Calculations on B substituting for Se (BSe) in ordered Mg0.25Zn0.75Se (#215) (alloy with an ordered atomic arrangement) with DFT-HSE06 (remark: this charge state isn't settled) yield a distance from the B atom to its nearest neighbour, Se (charge +5) of 1.96 Å, a displacement of the B atom from the lattice site (charge +5) of 3.02 Å, a distance from the B atom to its nearest neighbour, Se (charge +3) of 2.00 Å, a displacement of the B atom from the lattice site (charge +3) of 2.45 Å, a distance from the B atom to its nearest neighbour, Zn (charge +2) of 2.04 Å and a displacement of the B atom from the lattice site (charge +2) of 2.08 Å.